Calculated properties

[HISS] a Si dangling bond (backed by two O and one Si) with added S near the interface of SiO2 on Si0.75Ge0.25(110) strained to Si, 1.4 Å into the amorphous SiO2 from interface 1 (remark: one site in one model; the site was built around H, so may be tight; a lower structure may be missing; the passivant also bonds to other atoms; not checked against measurements): binding energy (positive if bound) relative to a free S atom (charge +1 before and after) = 2.88 eV, binding energy (positive if bound) relative to a free S atom (charge 0 before and after) = 3.07 eV, binding energy (positive if bound) relative to a free S atom (charge -1 before and after) = 4.87 eV, binding energy (positive if bound) relative to a free S atom (Fermi level at the VBM of Si0.75Ge0.25) = 2.88 eV, binding energy (positive if bound) relative to a free S atom (Fermi level at mid-gap of Si0.75Ge0.25) = 3.85 eV, binding energy (positive if bound) relative to a free S atom (Fermi level at the CBM of Si0.75Ge0.25) = 4.43 eV